Computed values

compound & symmetry & system & method & remark & result \\
\hline
SnPb$_{3}$O$_{4}$ & I4mm & (001) biaxial strain, ε = +2.4% & rev-vdW-DF2 & doubtful & hole effective mass (harmonic mean over directions) 2.526 m0 \\
CrOBr & - & freestanding sheet, +3% in-plane biaxial strain & optB86b-vdW & - & hole effective mass (harmonic mean over directions) 0.633 m0; highest spin magnetic moment among all atomic sites 2.852 Bohr magnetons \\
Ba$_{2}$SrHf$_{3}$O$_{9}$ & Amm2 & in the Ba$_{2}$SrTi$_{3}$O$_{9}$ lattice & r²SCAN & doubtful & hole effective mass (harmonic mean over directions) 1.203 m0 \\
GeSi$_{5}$C$_{6}$ & P3m1 & - & GFN1-xTB (tight binding) & - & hole effective mass (harmonic mean over directions) 1.048 m0 \\
cubic ZrO$_{2}$ & Fm$\bar{3}$m & - & PBEsol & - & hole effective mass (harmonic mean over directions) 0.709 m0 \\
ScGa$_{2}$AlN$_{4}$ & Pm & under uniaxial strain of -1% in the [010] direction & PBE & doubtful & hole effective mass (harmonic mean over directions) 0.591 m0 \\
NaLiNb$_{2}$O$_{6}$ & R3 & - & GLLB-SC & - & hole effective mass (harmonic mean over directions) 3.676 m0 \\
Sc$_{3}$AlO$_{6}$ & R3 & - & PBE & doubtful & hole effective mass (harmonic mean over directions) 1.367 m0 \\
hexagonal BN & - & +3% equibiaxial strain in (0001), other strain components zero & GFN1-xTB (tight binding) & doubtful & hole effective mass (harmonic mean over directions) 1.327 m0 \\
Na2TaNbO6 & P4/m & - & LDA & - & hole effective mass (harmonic mean over directions) 1.655 m0 \\
InGaAlP$_{3}$ & Cm & under uniaxial strain of -1.5% in the [010] direction & RPBE & - & hole effective mass (harmonic mean over directions) 0.261 m0 \\
SnZnSeTe & P3m1 & - & PBE & - & hole effective mass (harmonic mean over directions) 0.479 m0 \\
WSi$_{3}$O$_{8}$ & C2 & - & PBEsol & doubtful & hole effective mass (harmonic mean over directions) 6.748 m0 \\
ordered In$_{0.25}$Al$_{0.75}$P & Pm & under 0.5 GPa & LDA & - & hole effective mass (harmonic mean over directions) 0.351 m0 \\
ordered Mg$_{0.375}$Zn$_{0.625}$S & Pm & - & LDA & - & hole effective mass (harmonic mean over directions) 0.473 m0 \\
Mg$_{2}$ZnO$_{3}$ & P3m1 & (0001) biaxial strain, ε = -1.6% & PBEsol & - & hole effective mass (harmonic mean over directions) 0.984 m0; strain energy 3.920 meV per atom; half-trace of the in-plane stress tensor (compression negative) -3.262 GPa \\